Simulation summary

monoclinic zirconium(IV) oxide in P2₁/c, no. 14, point defect Ir_Zr, spin-2 center in the +3 charge state, symmetry close to C1 | r2SCAN on HSE06 geometries | total spin-up minus spin-down population of the Ir atoms 1.52 electrons | total spin-up minus spin-down population of the O atoms 2.48 electrons | total spin-up minus spin-down population of the Zr atoms -0.01 electrons